| Compound | Symmetry | System | Theory | Remark | Result |
|---|---|---|---|---|---|
| Ba$_2$La$_2$ZnW$_2$O$_{12}$ | No. 148 | Nb dopant on a W site (NbW), 1 in 4 | hybrid DFT (HSE06) | doubtful: it includes the strain energy of another functional's geometry | substitution energy 0.75 eV |
| MgCr$_5$TeSe$_7$ | No. 160 | - | PBEsol+DMFT | - | largest lasting moment of a d shell in the paramagnet 4.283 μB; largest instantaneous moment of a d shell 4.375 μB |
| Cd$_4$Hg$_3$Te$_7$ | No. 5 | Zn dopant on a Cd site (ZnCd) (site 3 of 4), 1 in 8 | DFT-LDA | - | theoretical gap between filled and empty levels 0.035 eV |
| BaMg | - | thin film exposing the (101) face, about 12 Å thick, with Ca for the outermost Ba | HSEsol+SOC | - | density of states within about 0.2 eV of the Fermi level 0.771 states/eV per atom |
| CaCuSn | No. 157 | - | rev-vdW-DF2 | - | density of states within about 0.4 eV of the Fermi level 0.470 states/eV per atom |
| BaMgIn$_3$ | No. 119 | - | PET-OMat-S (machine-learned potential) | - | shear modulus (Hill average) 20.49 GPa; Young's modulus (Hill average) 51.32 GPa; Poisson's ratio (Hill average) 0.252; longitudinal speed of sound in a polycrystal 3.340 km/s; transverse speed of sound in a polycrystal 1.922 km/s; elastic Debye temperature 203.8 K |
| Cu$_8$TiPt$_2$ | No. 8 | - | PET-OMat-S (machine-learned potential) | - | volume 13.0 Å³ per atom |
| Fe4Pt2Pd2Ni | C2/m | - | DFT (r2SCAN) | - | volume 13.5 Å³ per atom |
| Mg$_2$SnSiP$_4$(100) surface | No. 82 | 5.8 Å film | DFT (PBEsol) | - | ionization potential 5.08 eV |
| Pt5Ag6 | C2/m | (001) surface, 13.3 Å film | DFT (r2SCAN) | - | mean distance to the nearest neighbour 2.749 Å; distance between the film's outermost nuclei 12.71 Å; shortest distance between two atoms 2.692 Å |
| bct Sn | I4/mmm | (001) surface, 16.9 Å film | optB86b-vdW | - | density of states within about 0.2 eV of the Fermi level 0.499 states/eV per atom |
| AlBNP | R3m | neutral O interstitial, 64-atom cell, from the pure elements | r2SCAN+D3(BJ) | - | defect formation energy -2.21 eV |
| cuprite Cu$_2$O | - | As dopant on a Cu site (AsCu), 1 in 16 | LDA+U | doubtful: the moment doesn't fit the electron count, so bands are partly filled on this k-mesh | net spin moment of the cell 1.851 μB; largest spin moment on one atom 0.317 μB |
| SrMgRh$_4$ | No. 216 | Cu dopant on a Rh site (CuRh), 25% Cu | PBEsol+DMFT | - | largest lasting moment of a d shell in the paramagnet 0.173 μB; largest instantaneous moment of a d shell 1.140 μB |
| LiCa$_3$SbO$_6$ | No. 167 | Sn dopant on a Sb site (SnSb), 1 in 4 | MACE-MPA-0 (machine-learned potential) | - | substitution energy 0.60 eV |
| Zr2O | P-31m | neutral O vacancy (site 2 of 2), 27-atom cell | DFT-LDA | doubtful: the average over energy may be far from the value at the Fermi level itself, and can even change the other way | density of states within about 0.4 eV of the Fermi level 0.569 states/eV per atom |
| BaAg$_2$Sb$_2$ | No. 129 | - | PBEsol+D3(BJ) | - | density of states within about 0.2 eV of the Fermi level 0.345 states/eV per atom |
| CsRbCaCl$_4$ | - | thin film exposing the (100) face, about 8 Å thick, with Sr for the outermost Ca | HSEsol | - | theoretical band gap 5.77 eV |
| Sr$_2$SbSnP(010) surface | No. 11 | 17.6 Å film | HISS | - | ionization potential 4.15 eV |
| Ag4InBi | F-43m | neutral In-on-Bi antisite, 24-atom cell, from the pure elements | N12 | doubtful | defect formation energy 0.31 eV |
| Ba4CaZn | - | (101) film, about 8 Å thick (on the ordered crystal's own axes), with Sr for the outermost Ba | DFT (r2SCAN) | - | work function 2.45 eV |
| Bi$_4$SeS$_3$Cl$_4$ | No. 6 | - | HSE06@PBE | - | theoretical band gap 2.42 eV |
| YPt$_2$Al | No. 166 | - | r2SCAN+D3(BJ)+SOC | - | volume 18.7 Å³ per atom |
| ScHf$_4$Rh$_5$ | No. 123 | - | DFT (r2SCAN) | - | volume 17.1 Å³ per atom |